When an unsupported 8-cation-layer ZrO2 (112) slab cleaved from the tetragonal P42/nmc phase (reference cell for hkl: 3.6 × 3.6 × 5.2 Å, adsorbate loading per face: 3 NH3 per 37 Å²) is calculated with PBEsol on r²SCAN+rVV10 geometries (remark: not checked against measurements), the E(parent bulk) − E(monoclinic P21/c bulk) is 78.7 meV per cation.

We ran HSE06 hybrid DFT on adsorbed Au atom (Au_ad) on free-standing monolayer 1T-PtSe2 (remark: depends on the cell's size; such values missed their lab check) and found that its transition level ε(0/-) measured from the VBM is 1.58 eV, its transition level ε(0/-) measured down from the CBM is 0.40 eV and its charge-state transition energy E(0/-1) on the absolute vacuum scale is -4.55 eV.

When a Ga atom (neighbours O at 1.81, 1.82, 1.87 and 1.87 Å; nearest metal In at 3.00 Å) in a-In–Ga–Zn–O with cation ratio In:Ga:Zn = 3:1:1 (quenched, defect-free, sample ID 3) is calculated with LAK ΔSCF on r²SCAN geometries (remark: not checked against measurements; a learned potential made the glass), the ΔE_B(Ga 2p) with respect to the pristine-film Ga average is -0.09 eV.

We ran optB88-vdW//PBE0-D3(BJ) on the gas-phase reaction Ti2Cl8 → 2 TiCl4 (remark: not checked against measurements) and found that its enthalpy change of dissociation at 298 K is 10.0 kJ mol⁻¹.